Calculated properties

V_O in a-In-Ga-O (In:Ga = 1:2), model 2 (180 atoms/cell) by r²SCAN + transition-state theory (remark: a learned potential made the glass; not checked against measurements; corrected for the glass's own relaxation) => log10 of the diffusivity's Arrhenius prefactor in cm²/s (charge +2, 100 to 400 °C) -1.0
oxygen vacancy (V_O) in amorphous indium gallium zinc oxide with In:Ga:Zn = 1:2:1, model 3 (171 atoms/cell) by HSE06 + transition-state theory with r²SCAN prefactors (remark: a learned potential made the glass; not checked against measurements; corrected for the glass's own relaxation) => log10 of the diffusivity's Arrhenius prefactor in cm²/s (charge +2, 100 to 400 °C) -2.5
an O vacancy in amorphous In-Ga oxide (In:Ga = 1:1), 180-atom sample no. 8 by HSE06 (relaxed in HSE06) + transition-state theory with r²SCAN prefactors (remark: a learned potential made the glass; not checked against measurements) => log10 of the diffusivity's Arrhenius prefactor in cm²/s (charge +2, 100 to 400 °C) -1.1
an O vacancy in amorphous In-Ga oxide (In:Ga = 3:1), 180-atom sample no. 2 by HSE06 (relaxed in HSE06) + transition-state theory with r²SCAN prefactors (remark: a learned potential made the glass; not checked against measurements) => log10 of the diffusivity's Arrhenius prefactor in cm²/s (charge +2, 100 to 400 °C) -0.5